Calculated properties

Compound; Symmetry; Theory; Result
HfTiZn2; P4/mmm; r2SCAN; "D(EF) with spin-orbit interaction 0.24 per eV per atom; atomization energy per atom with SOC 3.63 eV atom⁻¹"
Ca3Ag2Sn2P4; P-3m1, #164; r2SCAN+rVV10; D(EF) with spin-orbit interaction 0.10 per eV per atom
Y3ZnAl3Sn2; P-62m, #189; r2SCAN; D(EF) with spin-orbit interaction 0.40 per eV per atom
Sr2Rh3Bi4; Fmmm, #69; r2SCAN+rVV10; D(EF) with spin-orbit interaction 0.46 per eV per atom
FeRuSb6; C2/m, #12; r2SCAN+rVV10; D(EF) with spin-orbit interaction 0.19 per eV per atom
Ti6WAl5; Cmmm; r2SCAN; "D(EF) with spin-orbit interaction 0.86 per eV per atom; atomization energy per atom with SOC 4.80 eV atom⁻¹"
NbW4Mo3; Pmmm, #47; r2SCAN; D(EF) with spin-orbit interaction 0.39 per eV per atom
Pt4CuZn3; I4/mmm; r2SCAN; "D(EF) with spin-orbit interaction 0.27 per eV per atom; atomization energy per atom with SOC 4.11 eV atom⁻¹"
MgZrIrPd; F-43m, #216; r2SCAN; D(EF) with spin-orbit interaction 0.54 per eV per atom
SrAu3In3; Pmmn, #59; r2SCAN; D(EF) with spin-orbit interaction 0.35 per eV per atom
Ti2CoIr; P4/mmm, #123; r2SCAN; "D(EF) with spin-orbit interaction 0.49 per eV per atom; atomization energy per atom with SOC 5.78 eV atom⁻¹"
V5W5Si6; Cm, #8; r2SCAN; "D(EF) with spin-orbit interaction 0.63 per eV per atom; atomization energy per atom with SOC 5.96 eV atom⁻¹"
Pt3Ge4; R-3m, #166; r2SCAN; D(EF) with spin-orbit interaction 0.30 per eV per atom
ZrMnCo2Ir2Al2; P-4m2, #115; r2SCAN; "D(EF) with spin-orbit interaction 0.19 per eV per atom; atomization energy per atom with SOC 5.46 eV atom⁻¹"
AmZn3P3; Cmcm; r2SCAN; D(EF) with spin-orbit interaction 0.33 per eV per atom
La2MnPt4Ge3; P-4m2; r2SCAN; D(EF) with spin-orbit interaction 0.46 per eV per atom
CuI3; P-1, #2; r2SCAN+rVV10; D(EF) with spin-orbit interaction 0.23 per eV per atom
Co7Ir3; Amm2; r2SCAN; "D(EF) with spin-orbit interaction 0.95 per eV per atom; atomization energy per atom with SOC 5.11 eV atom⁻¹"
Y8BTe4Se3; R-3m, #166; r2SCAN+rVV10; D(EF) with spin-orbit interaction 0.34 per eV per atom
Y2MgPt4Zn3; P-4m2, #115; r2SCAN; "D(EF) with spin-orbit interaction 0.43 per eV per atom; atomization energy per atom with SOC 4.34 eV atom⁻¹"
Li2MnSbSe4; P2/m, #10; r2SCAN; D(EF) with spin-orbit interaction 0.42 per eV per atom
SrPt5Ge2; Immm, #71; r2SCAN; D(EF) with spin-orbit interaction 0.31 per eV per atom
SrZnSb2; P4/nmm, #129; r2SCAN+rVV10; D(EF) with spin-orbit interaction 0.13 per eV per atom
YbAuAl; Pnma; r2SCAN; D(EF) with spin-orbit interaction 1.66 per eV per atom
IrPt2Zn8; Immm, #71; r2SCAN; "D(EF) with spin-orbit interaction 0.31 per eV per atom; atomization energy per atom with SOC 2.96 eV atom⁻¹"
Sr3Au2Sn4; C2/m; r2SCAN; D(EF) with spin-orbit interaction 0.40 per eV per atom
Au2SnAs; R-3m, #166; r2SCAN; D(EF) with spin-orbit interaction 0.42 per eV per atom
Ti6MoSb2; P-62m, #189; r2SCAN; D(EF) with spin-orbit interaction 0.82 per eV per atom
Ba4AlBi8; Pmm2, #25; r2SCAN+rVV10; D(EF) with spin-orbit interaction 0.46 per eV per atom
BaAg6Bi2; P4/mmm; r2SCAN+rVV10; D(EF) with spin-orbit interaction 0.29 per eV per atom
Na2UHfSe4; P2/m, #10; r2SCAN; D(EF) with spin-orbit interaction 0.41 per eV per atom
Sr3Ca2Pt2; C2/m, #12; r2SCAN; D(EF) with spin-orbit interaction 0.32 per eV per atom